First-principles data

melt-quenched SiO2 thin film on bcc Mo(211), layer loading 39 atoms per square nanometre, mean of 2 model structures, 146 Å² cell in plane by r²SCAN (remark: not checked against measurements; a learned potential made the layer) -> fraction of reflected electrons that keep their in-plane wavevector 0.41, fraction of electrons reflected into another band 0.42
D022 Al3Ti(112) under a thin melt-quenched Al2O3 layer, layer of 50 atoms per nm², mean of 2 samples, 110 Å² surface cell by r²SCAN (remark: not checked against measurements; a learned potential made the layer) -> fraction of reflected electrons that keep their in-plane wavevector 0.42, fraction of electrons reflected into another band 0.35
bcc W(100) with one adsorbed N atom per cell, 161 Å² surface cell by r²SCAN (remark: not checked against measurements; the bare face reconstructs in this cell) -> fraction of reflected electrons that keep their in-plane wavevector 0.65, fraction of electrons reflected into another band 0.36
L10 TiAl(111) with a flat, clean surface, cell cross-section parallel to the surface: 111 Å² by r²SCAN (remark: not checked against measurements) -> fraction of reflected electrons that keep their in-plane wavevector 1, fraction of electrons reflected into another band 0.03